Calculated properties

bare Ru(0001), reaction HfI4 → HfI3* + I* at a full inhibitor layer of acetylacetone (enol) (bound by Hacac → C5H7O2* + ½ H2; 2.5 per nm²), less one molecule per cell,, 1.57 nm² cell | optB88-vdW//r²SCAN+rVV10 (remark: not checked against measurements; the inhibitors move aside, over an unknown barrier) | reaction energy from the separated reactants to the adsorbed products -3.30 eV
the reaction IrO(hfac)* → IrO* + hfac* on Ir(211), hfac: hexafluoroacetylacetonate | rev-vdW-DF2 (remark: this method puts whole depositions too far uphill) | reaction energy relative to isolated adsorbed species, without coadsorbate interactions -0.76 eV
the reaction MoCl5* + H* → MoCl4* + HCl* on Si-terminated hexagonal MoSi2(10-11) | RPBE//rev-vdW-DF2 (remark: this method puts whole depositions too far uphill; the surface itself rearranges) | reaction energy relative to isolated adsorbed species, without coadsorbate interactions 0.49 eV
elementary step *SiI3OC(CH3)(CHC(CH3)(O)) → *acac + *SiI3 over PtSi(011) (Si-terminated, cell with b < a < c), acac: acetylacetonate | optB88-vdW//rev-vdW-DF2 (remark: not checked against measurements; a lower, chelated state may have been missed; a pose with a barely broken bond is lower) | reaction energy relative to isolated adsorbed species, without coadsorbate interactions -0.21 eV
Si-terminated CoSi2(111): SiCl3OC(CH3)(CHC(CH3)(O))* -> SiCl2OC(CH3)(CHC(CH3)(O))* + Cl* | r²SCAN+rVV10//rev-vdW-DF2 (remark: not checked against measurements; a lower, chelated state may have been missed) | reaction energy relative to isolated adsorbed species, without coadsorbate interactions -1.03 eV
elementary step H2* → 2 H* on IrAl(110) with mixed Al/Ir termination | optB88-vdW//rev-vdW-DF2 (remark: not checked against measurements) | reaction energy relative to isolated adsorbed species, without coadsorbate interactions -1.09 eV
non-crystalline HfO2 with 6.7 surface OH groups per square nanometer, reaction MoCl5 → MoCl4* + Cl* at a full inhibitor layer of aniline (bound by aniline + OH* → C6H6N* + H2O; 4.2 per nm²), A = 1.19 nm² per cell | HSE06-D3(BJ)//r²SCAN+rVV10 (remark: not checked against measurements; a surface atom is drawn up, over an unknown barrier; one patch of a glass that a learned potential made) | reaction energy from the separated reactants to the adsorbed products -0.38 eV
Si2H6 + Cl → SiH3SiH2 + HCl reaction with all species adsorbed on Cu(111) | r²SCAN+rVV10//rev-vdW-DF2 (remark: not checked against measurements; an adsorbate has partly split) | reaction energy relative to isolated adsorbed species, without coadsorbate interactions 1.25 eV